Calculated properties

Crystal, System, Functional, Remark, Harmonic wavenumber [cm-1]
OH-terminated amorphous SiO2 (4.1 OH nm⁻²), "band of the bend of OH bonded to Si (the 2nd highest in wavenumber of 3 such; one mode per cell) at the reacting site after the step O-H* + SiMe3(NC4H8) → O-SiMe2(NC4H8)* + CH4, lateral cell size 1.5 nm²", rev-vdW-DF2, "such values missed their lab check in r2SCAN+rVV10; one small patch, and a learned potential made the glass; the product may have lower forms", 1175